DFT results

compound & system & functional & remark & result \\
\hline
Cl_i near the a-Al2O3/a-InGa3Zn2O8 interface & site 1.3 Å deep on the a-InGa3Zn2O8 side of interface 2, coordination 1 Ga + 1 In + 1 Zn for q = +1, 1 Ga + 1 Zn for q = -1 & TASK & one site in one model; includes a wider rearrangement of the stack; involves a charge at which the stack's own anions bond to each other; the defect moves or rebonds away from this site; not converged with the cell's size; the same calculation in HSE06 missed its lab check & effective correlation energy U (charge 0) -0.97 eV \\
HfO2/GaAs(110) interface with a nearby arsenic vacancy & 3.1 Å from interface 1 toward the GaAs bulk, top (110) GaAs/HfO2 boundary, bonds to 4 Ga & DFT-r2SCAN & one site in one model; the defect moves or rebonds away from this site; the same calculation in HSE06 missed its lab check & effective correlation energy U (charge 0) -0.34 eV; effective correlation energy U (charge -1) 0.93 eV \\
substitutional nitrogen impurity (N_O) in an amorphous oxide of Ga and Zn in the atomic ratio 1:2 & site-averaged & DD-PBE0 & a learned potential made the glass; not checked against measurements, and a related check on crystals missed; a single hole may be bound too weakly & effective correlation energy U 0.31 eV \\
H atom in an interstitial position near the boundary between orthorhombic HfO2(100) and amorphous SiO2 & depth of 0.9 Å in amorphous SiO2 from interface 1, 1 O neighbor(s) in charge state +1, 1 Si neighbor(s) in charge state -1 & HISS & one site in one model; the H stays a proton, with its electrons on the stack's own atoms; the same calculation in HSE06 missed its lab check & effective correlation energy U (charge 0) -3.66 eV \\
B_Si near the SiO2/Si3N4 interface & d = 0.8 Å from interface 2 into a-SiO2, first shell 1 N / 3 O & DFT-HSE06 & one site in one model; this method missed its lab check & effective correlation energy U (charge 0) 0.93 eV \\
V_In centre in the near-interface region of Al2O3 on cation-terminated In0.5Ga0.5As(001) & within the In0.5Ga0.5As layer, 0.3 Å from its lower (001) face (cation-terminated) adjoining Al2O3 at interface 2, first shell 2 As + 3 O & DFT-HSE06 & one site in one model; includes a wider rearrangement of the stack; not converged with the cell's size; this method missed its lab check & effective correlation energy U (charge -1) 1.59 eV; effective correlation energy U (charge -2) -0.65 eV \\
N_O defect near the interface between amorphous Al2O3 and the amorphous InGaZnO4 beneath it & site in the amorphous InGaZnO4 film, 0.6 Å off interface 2, bonds to 1 aluminum, 1 gallium and 1 indium & TASK & one site in one model; not converged with the cell's size; the same calculation in HSE06 missed its lab check & effective correlation energy U (charge 0) 0.68 eV \\
Zn_Hf defect near the interface between amorphous HfO2 and the amorphous In3GaZn2O8 beneath it & z = 0.9 Å into a-HfO2 (z = 0 at interface 2), bonding neighbors: 8 O & HISS & one site in one model; includes a wider rearrangement of the stack; involves a charge at which the stack's own anions bond to each other; not converged with the cell's size; the same calculation in HSE06 missed its lab check & effective correlation energy U (charge +1) -0.31 eV \\
HfO2/GaN(0001) interface with a nearby nitrogen vacancy & 1.5 Å into GaN from interface 1, Ga-face GaN (0001) / HfO2, 4-fold Ga coordination & DFT-HSE06 & one site in one model; the defect moves or rebonds away from this site; includes a wider rearrangement of the stack; this method missed its lab check & effective correlation energy U (charge +1) 3.25 eV; effective correlation energy U (charge 0) -2.07 eV \\
interstitial hydrogen near the interface of amorphous Al2O3 on (-201) β-Ga2O3 & 0.2 Å into the β-Ga2O3 from interface 1, bonded to 1 O at charge +1, bonded to 3 Al at charge -1 & HISS & one site in one model; its depth differs with its charge; the same calculation in HSE06 missed its lab check & effective correlation energy U (charge 0) -3.62 eV \\
H interstitial near the Si(110) interface with SiO2 & 0.3 Å into the Si from interface 1, bonded to 1 Si at charge +1, bonded to 1 Si at charge -1 & DFT-r2SCAN & one site in one model; its rebonding leaves an atom further out short of a bond; the same calculation in HSE06 missed its lab check & effective correlation energy U (charge 0) -0.64 eV \\
Al_Si defect near the polar-face SiO2/4H-SiC interface & 1.3 Å into the amorphous SiO2 from interface 2, the C face, (000-1), of 4H-SiC against SiO2, at a site bonded to 1 C + 3 O & HISS & one site in one model; the same calculation in HSE06 missed its lab check & effective correlation energy U (charge 0) 0.29 eV \\
oxygen vacancy (V_O) in the vicinity of the GeO2/Ge(111) interface & z = 0.6 Å into a-GeO2 (z = 0 at interface 1), bonding neighbors: 2 Ge & DFT-r2SCAN & one site in one model; not converged with the cell's size; the same calculation in HSE06 missed its lab check & effective correlation energy U (charge +1) -0.97 eV \\
O_i near the a-La2O3/a-SiO2 interface & distance to interface 1 = 3.2 Å, in a-La2O3, local coordination 4 La + 1 O at q = +2, 4 La at q = -2 & TASK & one site in one model; includes a wider rearrangement of the stack; the defect moves or rebonds away from this site; not converged with the cell's size; the same calculation in HSE06 missed its lab check & effective correlation energy U (charge +1) -0.46 eV \\